- Si0.5Ge0.5(100) passivated with OH on the Si end and H on the Ge end of every dimer, switching sides from one dimer to the next in the row, F atom (bonded to Si of the surface) of reacted XeF2 (split into Xe (with no bond to the surface), F (on Ge) and F (on Si)), surface coverage 0.82 nm⁻²: PBEsol ΔSCF on r2SCAN+rVV10 geometries (remark: its lab check passed, but had no case like this; one random arrangement of the alloy; other products may be lower) binding energy E_b of the fluorine 1s level with respect to the vacuum level of the surface without adsorbates (calibrated to one measured line) 690.18 eV
- Cl/Si(111) (1 ML, one Cl on each top Si), F atom (in CF2; bonded to C; one of 2 alike) of reacted CF2 (turned into CClF2 (with Cl from the slab, on Si)), surface coverage 0.87 nm⁻²: PBEsol ΔSCF on r2SCAN+rVV10 geometries (remark: other products may be lower) binding energy E_b of the fluorine 1s level with respect to the vacuum level of the surface without adsorbates (calibrated to one measured line) 691.97 eV